Compound, Case, Method, Remark, Quadrupolar coupling constant C_Q for nitrogen-14 [MHz]
2H-AlN, "pair made of a Ca substitutional on Al and an Y substitutional on Al, charge +1, spin 1, about Cs symmetry, nucleus: N with 4 Al at 1.86 to 1.90 Å, 2.79 Å from the atom with the most spin, mean of 2 alike", r²SCAN on HSE06 geometries, "the sign means little, as η is near 1", 0.15